First-principles data

an O vacancy with added H and F near the interface of amorphous Al2O3 on amorphous InGaZnO4, 0.7 Å into the amorphous InGaZnO4 from interface 2 by HSE (remark: one site in one model; shallow levels aren't counted) => Fermi-level-independent charge state in the band gap of amorphous InGaZnO₄ 2 e
oxygen vacancy near the a-SiO₂/a-InGaZnO₄ interface, z = 5.6 Å into amorphous SiO₂, with z = 0 at interface 1 by HISS (remark: one site in one model; shallow levels aren't counted) => Fermi-level-independent charge state in the band gap of amorphous InGaZnO₄ 2 e
interstitial H near the interface of amorphous HfO2 on amorphous InGaZnO4, 5.6 Å into the amorphous HfO2 from interface 2, bonded to 1 O at charge +1, bonded to 2 Hf at charge -1 by HSE (remark: one site in one model; shallow levels aren't counted) => Fermi-level-independent charge state in the band gap of amorphous InGaZnO₄ 1 e